formula  symmetry  case  functional  remark  result
Nb3Mo9Al4  P-4m2  neutral Mo vacancy (site 3 of 3), 32 atoms per supercell  DFT-r2SCAN  -  electronic DOS in a window of about ±0.4 eV centered on the Fermi energy 0.636 states/eV per atom
Ca2Ag4ZnAl3  P-4m2  -  DFT (LDA)  -  electronic DOS in a window of about ±0.4 eV centered on the Fermi energy 0.476 states/eV per atom
rock-salt gallium monotelluride  Fm-3m  B on the Te site, 6.25% B doping  DFT-PBEsol  -  electronic DOS in a window of about ±0.4 eV centered on the Fermi energy 0.353 states/eV per atom
Mg2RhAu  P4/mmm  -  r2SCAN+SOC  -  electronic DOS in a window of about ±0.4 eV centered on the Fermi energy 0.270 states/eV per atom
SrNb5O8  P4/m  neutral interstitial B, 28 atoms per supercell  DFT-r2SCAN  -  electronic DOS in a window of about ±0.4 eV centered on the Fermi energy 0.181 states/eV per atom
Pd8TaIn7  Fd-3m  two solute atoms far from each other  DFT-HSE06  -  electronic DOS in a window of about ±0.4 eV centered on the Fermi energy 0.400 states/eV per atom
La4IrPdTe2  P2/m  neutral interstitial C, 32 atoms per supercell  vdW-DF2  -  electronic DOS in a window of about ±0.4 eV centered on the Fermi energy 0.601 states/eV per atom
BaCo2S3  Cmcm  -  DFT-PBEsol  -  electronic DOS in a window of about ±0.4 eV centered on the Fermi energy 0.760 states/eV per atom; spin polarisation of the electronic states near the Fermi level 3.63 %; largest local spin magnetic moment μ_spin 0.793 μB
TiIr4Zn2Ga  P4/mmm  Nb substituting for Ti, 1 in 4  SOGGA  -  electronic DOS in a window of about ±0.4 eV centered on the Fermi energy 0.183 states/eV per atom
Y3WO7  C2221  N on the O site (site 2 of 5), 1-in-28 replacement  DFT-PBEsol  -  electronic DOS in a window of about ±0.4 eV centered on the Fermi energy 0.263 states/eV per atom
VW2B2  P4/mbm  Hf on the vanadium site, 1-in-6 replacement  r2SCAN+SOC  -  electronic DOS in a window of about ±0.4 eV centered on the Fermi energy 0.413 states/eV per atom
PtNi3Al4  I4/mmm  neutral antisite Al on the Pt sublattice, 32 atoms per supercell  HSE12  -  electronic DOS in a window of about ±0.4 eV centered on the Fermi energy 0.236 states/eV per atom
vanadium(IV) oxide(R)  -  Si on the O site, 1-in-16 replacement  DFT-r2SCAN  -  electronic DOS in a window of about ±0.4 eV centered on the Fermi energy 0.361 states/eV per atom; spin polarisation of the electronic states near the Fermi level 99.54 %; net magnetic moment of the simulation cell (spin only) 12 μB; largest local spin magnetic moment μ_spin 1.536 μB
Sr2Ag3ZnAl4  P-4m2  Pb on the Al site (site 1 of 3), 6.25% Pb doping  DFT-HSE06  -  electronic DOS in a window of about ±0.4 eV centered on the Fermi energy 0.402 states/eV per atom
TaWGe  P31m  Ti on the Ta site, 1-in-9 replacement  GAM  -  electronic DOS in a window of about ±0.4 eV centered on the Fermi energy 0.439 states/eV per atom
NbMo3S7Se  Pm  neutral Mo self-interstitial, 24 atoms per supercell  rev-vdW-DF2  doubtful: the cells may differ in a second way, such as a distortion that only some of them made, so their differences needn't come from the stated change  electronic DOS in a window of about ±0.4 eV centered on the Fermi energy 0.247 states/eV per atom
RbCuFCl2  I4/mcm  Br on the F site, 1-in-6 replacement  DFT-HSE06  -  electronic DOS in a window of about ±0.4 eV centered on the Fermi energy 0.128 states/eV per atom
Cu2HgSnSe2Te2  C2  In substituting for Sn, 25% In  r2SCAN-L  -  electronic DOS in a window of about ±0.4 eV centered on the Fermi energy 0.319 states/eV per atom
PtPd3Ga4  R3  Au substituting for Pd, 1 in 12  DFT-PBEsol  -  electronic DOS in a window of about ±0.4 eV centered on the Fermi energy 0.197 states/eV per atom
NbMo3Se8  P-6m2  As substituting for Se (site 2 of 4), 1 in 24  DFT (LDA)  -  electronic DOS in a window of about ±0.4 eV centered on the Fermi energy 0.355 states/eV per atom
PuRh2  Fd-3m  Pd substituting for Rh, 1 in 16  DFT-PBEsol  -  electronic DOS in a window of about ±0.4 eV centered on the Fermi energy 2.210 states/eV per atom; spin polarisation of the electronic states near the Fermi level 76.32 %; net magnetic moment of the simulation cell (spin only) 38.72 μB; largest local spin magnetic moment μ_spin 4.802 μB
Nb3W5  Im-3m  -  OFR2  -  electronic DOS in a window of about ±0.4 eV centered on the Fermi energy 0.537 states/eV per atom
HfInSe2  R3m  neutral Se vacancy (site 1 of 2), 28 atoms per supercell  TASK  -  electronic DOS in a window of about ±0.4 eV centered on the Fermi energy 0.370 states/eV per atom
Ta3TiVC5  R3m  -  HISS  -  electronic DOS in a window of about ±0.4 eV centered on the Fermi energy 0.264 states/eV per atom